DFT results

HSE06 gives O interstitial in a stack of amorphous HfO₂ between two TiN(001) electrodes (located in the electrode at a distance of 3.2 Å from interface #1, areal concentration 8.6×10¹³ cm⁻²) (remark: one site in one model) a q_B(O), the net Bader charge of -1.20 e.
HSE06 gives O on N's site in a stack of orthorhombic Hf0.5Zr0.5O2 between TiN(111) electrodes with 5.6 more O per nm² (at a depth of 3.5 Å into the electrode from interface 1, bonded to 6 Ti, 6.3×10¹³ cm⁻²) (remark: one site in one model; run without spin) a q_B(O), the net Bader charge of -1.48 e.
r²SCAN predicts that interstitial O in α-Si3N4 [P31c] has a net atomic charge of O from Bader analysis, defect charge state +1 of -0.39 e, a net atomic charge of O from Bader analysis, defect charge state 0 of -0.73 e and a net atomic charge of O from Bader analysis, defect charge state -2 of -1.65 e.
r2SCAN+rVV10 predicts that an Oᵢ center in cubic InP [No. 216] has a net atomic charge of O from Bader analysis, defect charge state 0 of -1.47 e.